We ran RPBE at r2SCAN's lattice on Si on C's site next to interstitial H in C [Fd-3m] (charge +1, C1 symmetry) and found that its average distance between the defect H and its 2 neighbouring C atoms in a supercell of 96 lattice sites sampled at a single k-point is 1.146 Å.